First-principles data

When Si substituting for Al in TiCu6Al in Pmm2 (1 in 4) is calculated with DFT (PBEsol), the density of states within about 0.4 eV of the Fermi level is 0.475 states/eV per atom. When a neutral titanium-on-nickel antisite defect in cubic TiPdNiAl in F$\bar{4}$3m (32-atom supercell) is calculated with DFT (PBEsol), the density of states within about 0.4 eV of the Fermi level is 0.812 states/eV per atom, the spin polarisation near the Fermi level is -0.03 %, the net spin moment of the cell is 0.842 μB and the largest spin moment on one atom is 0.446 μB. When Ni substituting for Cu (13-fold site) in TaCu3 in P4/mmm (1 in 24) is calculated with OFR2, the density of states within about 0.4 eV of the Fermi level is 0.596 states/eV per atom. When orthorhombic Mg$_{4}$La$_{2}$PdAu in Amm2 is calculated with AM05, the density of states within about 0.4 eV of the Fermi level is 0.629 states/eV per atom. We ran DFT (r2SCAN) on tetragonal ordered Ta$_{0.5}$Nb$_{2.5}$In in I4/mmm and found that its density of states within about 0.4 eV of the Fermi level is 0.606 states/eV per atom, its shear modulus (Hill average) is 64.39 GPa, its Young's modulus (Hill average) is 169.4 GPa, its energy of mixing from Ta3In and Nb3In in the P4/mmm structure is -6.636 meV/atom, its Poisson's ratio (Hill average) is 0.315 and its longitudinal speed of sound in a polycrystal is 4.974 km/s. We ran hybrid DFT (HSE06) on a tellurium atom occupying a phosphorus lattice site in NaCl-type ScP (1 of 27 replaced) and found that its density of states within about 0.4 eV of the Fermi level is 0.089 states/eV per atom. When the rubidium palladium platinum oxide Rb2PdPtO4 in Pm, no. 6 is calculated with hybrid DFT (HSE06), the density of states within about 0.4 eV of the Fermi level is 0.446 states/eV per atom. When Sc substituting for Al in PdAl2 in Fm-3m (1 in 16) is calculated with DFT (r2SCAN), the density of states within about 0.4 eV of the Fermi level is 0.393 states/eV per atom.